[rev-vdW-DF2] O3 adsorbed on Rh(111) already carrying 3.0 PF3 adsorbates per square nanometre, slab area 1.01 × 10⁻¹⁴ cm² per cell (remark: an adsorbed state may be short-lived; only a state on top of the layer, and a chemisorbed one may have been missed; it may split as it lands): adsorbate O–O bond length = 1.28 Å